First-principles data

Compound, Space group, System, measured, Functional, Remark, Result
UNaK2F6, Fm-3m, -, -, GGA-PBEsol, -, highest spin moment of any atom 2.168 μ_B
RuPbO3, P63/mmc, on the lattice of BaRuO3, -, HSE, -, highest spin moment of any atom 1.644 μ_B
FeTlF6, R-3, -, -, HSE, -, highest spin moment of any atom 4.357 μ_B
MnAg2SiSe4, I-4, -, -, mBEEF, -, highest spin moment of any atom 4.406 μ_B
Cu2PbSr3O6, P1, C2 order, -, r²SCAN, doubtful, highest spin moment of any atom 0.447 μ_B
MnSbS2Br, C2/m, -1% biaxial strain in the (001) plane, -, r²SCAN+rVV10, -, highest spin moment of any atom 4.478 μ_B
MnCuNaTeSe, P3m1, -, -, SOGGA, -, highest spin moment of any atom 4.132 μ_B
FeCoCl3I, P1, -, -, GGA-PBEsol, -, highest spin moment of any atom 3.390 μ_B
CuGeF4, C2/c, at 9 GPa, -, GGA-PBEsol, -, highest spin moment of any atom 0.556 μ_B
NbMn2CoO6, P1, -, -, HSE, -, highest spin moment of any atom 4.122 μ_B
PuNaKCl6, Cm, "+3% biaxial strain in the (001) plane, other dimensions held", -, HSE, -, highest spin moment of any atom 4.246 μ_B
C8H12Cl4N4O2V2, P-1, at 0.5 GPa, -, rVV10, -, highest spin moment of any atom 0.673 μ_B
MnB2GeO6, R-3, spins alternating (10-11) planes, -, r²SCAN, -, highest spin moment of any atom 4.468 μ_B; energy relative to the FM-initialized state -1.68 meV per Mn atom
FeScSrBaO6, F-43m, on the lattice of BaSrScTiO6, -, AM05, -, highest spin moment of any atom 2.330 μ_B
FeLiCs2Cl6, Fm-3m, -, -, TPSS, not the ground state, highest spin moment of any atom 3.908 μ_B
AlPtV, P63/mmc, spins alternating (0001) planes, -, GGA-PBEsol, doubtful, highest spin moment of any atom 1.337 μ_B
MnS6F2, C2/m, -3.6% biaxial strain in the (010) plane, -, OFR2, -, highest spin moment of any atom 4.470 μ_B
ludlockite Fe4PbAs10O22, -, +0.5% biaxial strain in the (001) plane, -, HISS, not the ground state, highest spin moment of any atom 4.273 μ_B
MnNaCs2H6, P-3m1, +1.5% biaxial strain in the (0001) plane, -, AM05, -, highest spin moment of any atom 1.594 μ_B; E_strain 0.773 meV atom⁻¹; average in-plane stress (tensile positive) 0.428 GPa
murdochite-type MnMg6O8, -, -, -, vdW-DF2, -, highest spin moment of any atom 2.695 μ_B
InGaCrAlO6, R3, spins 120° spiral, -, HSE, -, highest spin moment of any atom 2.425 μ_B; relative energy (ferromagnetic start = 0) 0.333 meV per Cr atom
V2CoBa3O9, P-3m1, -, -, HSE, -, highest spin moment of any atom 2.717 μ_B
VMn2S4, C2/m, -, -, HSE, -, highest spin moment of any atom 3.845 μ_B
FeCuS2, I-4, +3% uniaxial strain along [001], "unstrained FeCuS2 (chalcopyrite, I-42d): ordered moment = 3.9 μB (for Fe)", HSE, -, highest spin moment of any atom 3.615 μ_B